Q: What does r²SCAN ΔSCF on r²SCAN+rVV10 geometries give for a Cl atom (in Cl2MoO2; bonded to Mo; accepting an H bond from O; one of 2 alike) of reacted MoO2Cl2 (inserted into a surface Si-Si bond) on OH/H-terminated Si(100)-(2×1) (one of each per dimer, all OH on the same side of the dimer row) (coverage 0.85 per nm²) (remark: its lab check passed, but had no case like this; other products may be lower; less sure, as electrons probably drifted into a level that the hole pulls down)?
A: The core-level Cl 2p3/2 binding energy (from the vacuum level of the adsorbate-free surface, calibrated to one measured line) is 202.87 eV.

Task: estimate the r²SCAN ΔSCF on r²SCAN+rVV10 geometries result for a Cl atom (bonded to Nb; one of 5 alike) of intact adsorbed NbCl5 on amorphous Al₂O₃ surface at a coverage of 7.2 OH per nm² (coverage 0.90 per nm²) (remark: its lab check passed, but had no case like this; one small patch, and a learned potential made the glass; the surface is metastable, as it has a lower form).
Answer: core-level Cl 2p3/2 binding energy (from the vacuum level of the adsorbate-free surface, calibrated to one measured line) 204.05 eV

Q: What does r²SCAN ΔSCF on r²SCAN+rVV10 geometries give for a Cl atom (bonded to Hf) of intact adsorbed HfCl4 on bare Ru(0001) (coverage 0.99 per nm²) (remark: its lab check passed, but had no case like this)?
A: The core-level Cl 2p3/2 binding energy (from the Fermi level, calibrated to one measured line) is 198.26 eV.

Task: estimate the HSE06 ΔSCF on r²SCAN+rVV10 geometries result for a Cl atom (in Cl4Ta; bonded to Ta; one of 2 alike) of the adsorbed product of the step O-H* + TaCl5 → O-TaCl4* + HCl on hydroxylated (1̄11) surface of monoclinic HfO₂ with 2.3 terminal and 2.3 bridging OH groups per nm² (coverage 0.76 per nm²) (remark: its lab check passed, but had no case like this; the product may have lower forms).
Answer: core-level Cl 2p3/2 binding energy (from the vacuum level of the adsorbate-free surface, calibrated to one measured line) 203.68 eV

Q: What does PBEsol ΔSCF on r²SCAN+rVV10 geometries give for a Cl atom (bonded to Si of the surface) of reacted HfCl4 (split into Cl3Hf (on O) and Cl (on Si)) on amorphous SiO2 with 4.1 Si-CH3 per nm² (coverage 0.69 per nm²) (remark: its lab check passed, but had no case like this; one small patch, and a learned potential made the glass; other products may be lower)?
A: The core-level Cl 2p3/2 binding energy (from the vacuum level of the adsorbate-free surface, calibrated to one measured line) is 204.65 eV.

Q: What does PBEsol ΔSCF on r²SCAN+rVV10 geometries give for a Cl atom (in Cl3H3MoN2; bonded to Mo; one of 3 alike) of the adsorbed product of the step N-MoCl4* + N2H4 → N-MoCl3(NHNH2)* + HCl (earlier: MoCl5 binds at N-H and loses Cl as HCl) on (0001) surface of β-Si₃N₄ with NH₂ and NH coverages of 6.0 and 6.0 nm⁻² (coverage 0.67 per nm²) (remark: its lab check passed, but had no case like this; the product may have lower forms)?
A: The core-level Cl 2p3/2 binding energy (from the vacuum level of the adsorbate-free surface, calibrated to one measured line) is 202.00 eV.

Q: What does PBEsol ΔSCF on r²SCAN+rVV10 geometries give for a Cl atom (bonded to Si of the surface; one of 2 alike) of reacted Si2Cl6 (split into Cl4Si2 (on Ni and Si) and 2 × Cl (on Si)) on bare NiSi (010) substrate (Pnma axes, b < a, c) (coverage 0.89 per nm²) (remark: its lab check passed, but had no case like this; the thin slab distorts; the surface is metastable, as it has a lower form; other products may be lower)?
A: The core-level Cl 2p3/2 binding energy (from the Fermi level, calibrated to one measured line) is 198.64 eV.

Q: What does HSE06 ΔSCF on r²SCAN+rVV10 geometries give for a Cl atom (bonded to Zr of the surface; accepting an H bond from O; one of 2 alike) of reacted SiH2Cl2 (split into SiH2 (on O) and 2 × Cl (on Zr)) on hydroxylated monoclinic ZrO2(-111), with 4.5 bridging OH per nm² (coverage 0.75 per nm²) (remark: its lab check passed, but had no case like this; other products may be lower)?
A: The core-level Cl 2p3/2 binding energy (from the vacuum level of the adsorbate-free surface, calibrated to one measured line) is 202.24 eV.

Task: estimate the RPBE ΔSCF on r²SCAN+rVV10 geometries result for a Cl atom (bonded to Si, and to Ti of the surface; Cl-Si 2.12 Å, Cl-surface Ti 2.77 Å) of intact adsorbed Si(nPr)Cl3 on bare TiN(100) (coverage 0.86 per nm²) (remark: its lab check passed, but had no case like this; at best metastable, as a reacted form is lower; a bond of the surface opens).
Answer: core-level Cl 2p3/2 binding energy (from the Fermi level, calibrated to one measured line) 200.40 eV

Q: What does HSE06 ΔSCF on r²SCAN+rVV10 geometries give for a Cl atom (bonded to Si; one of 3 alike) of intact adsorbed Si2Cl6 on clean MgO(100) surface (coverage 0.71 per nm²) (remark: its lab check passed, but had no case like this; a bond of the surface opens)?
A: The core-level Cl 2p3/2 binding energy (from the vacuum level of the adsorbate-free surface, calibrated to one measured line) is 204.31 eV.

Task: estimate the r²SCAN ΔSCF on r²SCAN+rVV10 geometries result for a Cl atom (in AlCl2; bonded to Al) of reacted AlCl3 (split into AlCl2 (on Rh) and Cl (on Rh)) on uncovered (111) face of rhodium (coverage 1.01 per nm²) (remark: its lab check passed, but had no case like this; other products may be lower).
Answer: core-level Cl 2p3/2 binding energy (from the Fermi level, calibrated to one measured line) 198.44 eV

Q: What does r²SCAN ΔSCF on r²SCAN+rVV10 geometries give for a Cl atom (bonded to 3 Mo of the surface) of reacted ClF3 (split into Cl (on Mo) and 3 × F (on Mo)) on bare Mo(110) (coverage 0.89 per nm²) (remark: its lab check passed, but had no case like this; other products may be lower)?
A: The core-level Cl 2p3/2 binding energy (from the Fermi level, calibrated to one measured line) is 199.39 eV.

Q: What does HSE06 ΔSCF on r²SCAN+rVV10 geometries give for a Cl atom (in Cl5Si2; bonded to Si; one of 5 alike) of reacted Si2Cl6 (split into Cl5H2NSi2 (with NH2 from the slab, with no bond to the surface) and Cl (on Al)) on AlN(0001) with three NH₂ and one NH₃ per four outermost Al atoms, one on each (coverage 1.00 per nm²) (remark: its lab check passed, but had no case like this; the slab has an unscreened polarization field; the slab's own field lowers the top's lines by roughly 0.55 eV against the substrate's; other products may be lower)?
A: The core-level Cl 2p3/2 binding energy (from the vacuum level of the adsorbate-free surface, calibrated to one measured line) is 204.62 eV.

Task: estimate the r²SCAN ΔSCF on r²SCAN+rVV10 geometries result for a Cl atom (in C2H6ClSi; bonded to Si, and to Cu of the surface) of reacted SiMe2Cl2 (split into C2H6ClSi (on Cu) and Cl (on Cu)) on uncovered (111) face of copper (coverage 1.14 per nm²) (remark: its lab check passed, but had no case like this; other products may be lower).
Answer: core-level Cl 2p3/2 binding energy (from the Fermi level, calibrated to one measured line) 198.88 eV

Task: estimate the r²SCAN ΔSCF on r²SCAN+rVV10 geometries result for a Cl atom (bonded to 3 W of the surface; one of 2 alike) of reacted BCl3 (split into BCl (on W) and 2 × Cl (on W)) on uncovered (110) face of tungsten (coverage 0.88 per nm²) (remark: its lab check passed, but had no case like this; other products may be lower).
Answer: core-level Cl 2p3/2 binding energy (from the Fermi level, calibrated to one measured line) 199.55 eV

Task: estimate the r²SCAN ΔSCF on r²SCAN+rVV10 geometries result for a Cl atom (bonded to Al and 2 Ni of the surface) of reacted SOCl2 (split into OS (on Al and Ni) and 2 × Cl (on Al and Ni)) on clean NiAl(110) surface (coverage 1.08 per nm²) (remark: its lab check passed, but had no case like this; other products may be lower).
Answer: core-level Cl 2p3/2 binding energy (from the Fermi level, calibrated to one measured line) 198.85 eV

Task: estimate the r²SCAN ΔSCF on r²SCAN+rVV10 geometries result for a Cl atom (in Cl2Sn; bonded to Sn, and to Ru of the surface) of reacted SnCl4 (split into Cl2Sn (on Ru) and 2 × Cl (on Al and Ru)) on clean RuAl(110) surface (coverage 1.00 per nm²) (remark: its lab check passed, but had no case like this; other products may be lower).
Answer: core-level Cl 2p3/2 binding energy (from the Fermi level, calibrated to one measured line) 198.31 eV

Q: What does PBEsol ΔSCF on r²SCAN+rVV10 geometries give for a Cl atom (bonded to B; accepting 2 H bonds from O) of intact adsorbed BCl3 on amorphous InGaZnO4 with 6.9 OH per nm² (coverage 0.86 per nm²) (remark: its lab check passed, but had no case like this; one small patch, and a learned potential made the glass; the surface is metastable, as it has a lower form; a bond of the surface opens)?
A: The core-level Cl 2p3/2 binding energy (from the vacuum level of the adsorbate-free surface, calibrated to one measured line) is 204.04 eV.

Q: What does RPBE ΔSCF on r²SCAN+rVV10 geometries give for a Cl atom (in Cl3Ge; bonded to Ge, and to Si of the surface) of reacted GeCl4 (split into Cl3Ge (on Co and Si) and Cl (on Co and Si)) on (111)-oriented CoSi₂ with a bare surface ending in the atomic planes Si, Co, Si (coverage 0.91 per nm²) (remark: its lab check passed, but had no case like this; other products may be lower)?
A: The core-level Cl 2p3/2 binding energy (from the Fermi level, calibrated to one measured line) is 198.53 eV.